Calculated properties

r2SCAN+rVV10 gives a free-standing (001) film of 6 cation layers cut from non-polar orthorhombic (Pbcn) ZrO2 (indexed on a 5.0 × 5.6 × 5.2 Å cell, bare) (remark: not checked against measurements; the Pbcn crystal isn't quite a minimum; the film left that phase as it relaxed, and what it became depends on the search) a surface excess stress per side of the slab, parallel to the 5.03 Å cell axis (negative if compressive) of -2.52 N/m, a surface excess stress per side of the slab, at right angles to the 5.03 Å cell axis (negative if compressive) of 9.86 N/m and an unsigned excess shear stress τ per film face along the cell's 5.03 Å side of 0.00 N/m.